bare NiAl(110), Cl atom (bonded to Si) of intact adsorbed SiH3Cl, coverage 1.08 per nm² by PBEsol ΔSCF on r2SCAN+rVV10 geometries (remark: its lab check passed, but had no case like this; partly dissociated, with a bond stretched by over 18%; at best metastable, as a reacted form is lower) → Cl 2p3/2 XPS peak position on a Fermi-referenced binding-energy scale calibrated with one measured line 199.05 eV
amorphous mixed oxide of indium, gallium and zinc in the atomic proportions 10:1:1, In atom (with a share of the trapped electrons; neighbours O at 2.11, 2.15, 2.16 and 2.16 Å; nearest metal In at 3.05 Å; 1.97 Å from the defect) at an O vacancy (charge 0; the missing O was bonded to 4 In; nearest metals In at 2.0 Å, In at 2.0 Å, In at 2.5 Å, In at 3.0 Å and Zn at 3.4 Å) by r²SCAN (remark: such values missed their lab check, which had only other elements; a learned potential made the glass; it may ionize in a larger cell) → ¹¹⁵In quadrupolar coupling constant C_Q -179 MHz, quadrupole asymmetry parameter η 0.63